SevenNet-0+D3(BJ) (machine-learned potential) run on Bi1 Sb3 Te6 [Cm] finished: energy of formation = -0.17 eV per atom
DFT-PBE run on Al10 In1 N12 Y1 [P-1] finished: energy of formation = -0.98 eV per atom
PBE+D3 run on Cd1 Hg1 S4 Zn2 [Cm] (remark: doubtful: it includes the strain energy of another functional's geometry) finished: energy of formation = -0.62 eV per atom
DFT-PBE run on Ge1 Se1 Sn1 Te1 [Pm], nanosheet, 1 layer (remark: doubtful: it includes the strain energy of another functional's geometry) finished: energy of formation = -0.20 eV per atom
DFT-PBE run on 4H-SiC finished: energy of formation = -0.27 eV per atom [expt.: formation enthalpy = -66.6 kJ/mol (4H)]
DFT-PBEsol run on Cu4 Ru4 Tb1 Y1 Zr2 [P3m1] finished: energy of formation = -0.23 eV per atom
DFT-PBE run on Ba3 Nb2 O12 Zr2 [R-3m] (remark: doubtful: it includes the strain energy of another functional's geometry) finished: energy of formation = -3.00 eV per atom
DFT-PBEsol run on I1 Li1 O1 Pb1 [C2/m] (remark: doubtful: it includes the strain energy of another functional's geometry) finished: energy of formation = -1.30 eV per atom